Simulation summary

fluorinated monoclinic HfO2(-111), with 18.3 F per nm², surface Hf atom (bonded to 4 O and 4 F; 2.7 Å below the adsorbate-free surface's top heavy atom; one of 3 alike) beside intact adsorbed aniline, coverage 0.76 per nm² / r2SCAN ΔSCF on r2SCAN+rVV10 geometries (remark: its lab check passed, but had no case like this; the surface is metastable, as it has a lower form; its calibration, in a metal, may not carry over; a bond of the surface opens; less sure for a transition metal in a compound) / core-level Hf 4f7/2 binding energy (from the vacuum level of the adsorbate-free surface, calibrated to one measured line): 24.66 eV
α-cristobalite SiO2(101) with 4.9 single silanols per nm², Hf atom (in C9H17HfN2O3; bonded to 2 N and 5 C, and to O of the surface) of the adsorbed product of the step O-Hf(C5H5)(NMe2)2* + O3 → O-Hf(C5H5)(NMe2)(NMeCH2-OOOH)* (earlier: HfCp(NMe2)3 binds at O-H and loses NMe2 as HNMe2), coverage 0.61 per nm² / HSE06 ΔSCF on r2SCAN+rVV10 geometries (remark: its lab check passed, but had no case like this; its calibration, in a metal, may not carry over; the product may have lower forms; less sure for a transition metal in a compound) / core-level Hf 4f7/2 binding energy (from the vacuum level of the adsorbate-free surface, calibrated to one measured line): 21.59 eV